Calculated properties

r2SCAN meta-GGA run on orthorhombic Al2InSb3 [Imm2] finished: average volume per atom = 31 Å³ per atom
DFT-LDA run on tetragonal PdPt9Ti2 [P4/mmm], point defect Cu_Pt (site 3 of 4), on 1 of 18 sublattice sites finished: mean density of states in a window of roughly ±0.4 eV centred on E_F = 0.721 states/eV per atom
mBEEF run on L12 Fe3Ga, point defect Pd_Fe, on 1 of 24 sublattice sites (remark: doubtful: it includes the strain energy of another functional's geometry) finished: substitution energy E_sub = -0.1 eV
N12-SX run on B4P2AsSb [R3m] finished: theoretical largest energy gap near the Fermi level = 0.943 eV, theoretical E_gap (HOMO-LUMO) = 0.943 eV
DFT (PBEsol) run on tetragonal Ba5Sr4(100) surface [I4/mmm], 14.3 Å thick layer finished: surface formation energy = 0.4 J/m^2
PET-MAD-S 1.6 (machine-learned potential) run on Hf3PTe3 [P21/m], neutral Hf vacancy (12-fold site), 28-atom cell, from the pure elements finished: defect formation enthalpy ΔH_f = 2.9 eV
DFT (PBEsol) run on tetragonal Ge2Sn(101) surface [I41/amd], hydrogen-terminated film, 8.2 Å thick finished: theoretical minimum vertical band gap = 0.467 eV
DFT-LDA run on hexagonal As3HSr5 [P63/mcm], point defect S_As, on 1 of 12 sublattice sites (remark: doubtful: it includes the strain energy of another functional's geometry) finished: substitution energy E_sub = -0.7 eV